crystal & space group & theory & remark & result \\
\hline
CsMgScF6 & Imma & r2SCAN & - & E$_f$ -3.89 eV per atom \\
BiY$_2$LuO$_6$ & R3 & HSE06 & - & theoretical min. direct gap 4.38 eV; calculated density 7.42 g/cm^3 \\
Au$_4$Pd$_3$Tb & R$\bar{3}$m & r2SCAN & 4f moments left out & net magnetic moment μ 0.00 Bohr magnetons per atom \\
Mg5CdSn3 & P3m1 & r2SCAN & - & mean atomic volume 25.9 Å3/atom \\